Simulation summary

Task: estimate the DFT-PBE result for trigonal CaGe2 (calcium digermanide) (No. 164).
Answer: enthalpy of formation -0.5 eV per atom

Task: estimate the SevenNet-0 (machine-learned potential) result for cubic CuSO4 (copper sulphate) (No. 216).
Answer: enthalpy of formation -1.0 eV per atom
Experiment gives CuSO4 (chalcocyanite, Pnma) a formation enthalpy of -771.4 kJ/mol (298.15 K).

Q: What does DFT-PBEsol give for hexagonal RuCu (No. 187)?
A: The enthalpy of formation is 0.3 eV per atom.

Q: What does MACE-MPA-0 (machine-learned potential) give for spinel CuRh4FeS8 (F-43m)?
A: The enthalpy of formation is -0.4 eV per atom.

Q: What does DFT-PBEsol give for tetragonal PbRu2SnO6 (No. 123)?
A: The enthalpy of formation is -0.9 eV per atom.

Q: What does DFT-PBE give for Hf3Zr4Ge (Pmm2)?
A: The enthalpy of formation is -0.1 eV per atom.

Task: estimate the DFT-PBEsol result for orthorhombic CsCuCl2 (No. 63).
Answer: enthalpy of formation -1.2 eV per atom

Q: What does DFT-PBE give for NaLaTi2O6 (P4/mmm)?
A: The enthalpy of formation is -3.0 eV per atom.

Q: What does PET-OMat-S (machine-learned potential) give for trigonal Sn2Pt3Se10 (No. 164) (remark: doubtful: it includes the strain energy of another functional's geometry)?
A: The enthalpy of formation is -0.4 eV per atom.

Q: What does DFT (LDA) give for tetragonal Mg2PbPBr3 (No. 123)?
A: The enthalpy of formation is -1.0 eV per atom.

Q: What does MACE-MPA-0 (machine-learned potential) give for trigonal Mn2AsCl (No. 156) (remark: not the ground state)?
A: The enthalpy of formation is -0.2 eV per atom.

Task: estimate the DFT-PBE result for orthorhombic Tm2Fe3Al9 (No. 63).
Answer: enthalpy of formation -0.4 eV per atom

Task: estimate the MACE-MPA-0 (machine-learned potential) result for monoclinic PbSi9 (No. 5).
Answer: enthalpy of formation 0.4 eV per atom

Q: What does DFT-PBEsol give for tetragonal SnSiTe (No. 129) (remark: doubtful: it includes the strain energy of another functional's geometry)?
A: The enthalpy of formation is 0.1 eV per atom.

Task: estimate the DFT-PBE result for TaMn3B4 (Pm).
Answer: enthalpy of formation -0.5 eV per atom

Task: estimate the PET-MAD-S 1.6 (machine-learned potential) result for beta-silicon carbide (remark: doubtful: it includes the strain energy of another functional's geometry).
Answer: enthalpy of formation -0.3 eV per atom
Experiment gives SiC (F-43m) a formation enthalpy of -65.3 kJ/mol (cubic, beta, 298.15 K).